DFT results

transition-state theory on optB88-vdW//r²SCAN+rVV10 run on a-SiO2 with an OH site density of 4.1 sites/nm², reaction O-H* + HfCl4 → O-HfCl3* + HCl at a full inhibitor layer of pivalic acid (bound by tBuCOOH + OH* → C5H9O2* + H2O; 2.8 per nm²), less one molecule per cell,, 1.45 nm² periodic slab, gas held at 10 Pa (remark: not checked against measurements; one patch of a glass that a learned potential made; the slab has a lower form; with estimated vibrations) finished: log10 of the net rate per site in s⁻¹, ignoring competing reactions (150 °C) = 4.2, log10 of the net rate per site in s⁻¹, ignoring competing reactions (250 °C) = 4.1, log10 of the net rate per site in s⁻¹, ignoring competing reactions (350 °C) = 4.0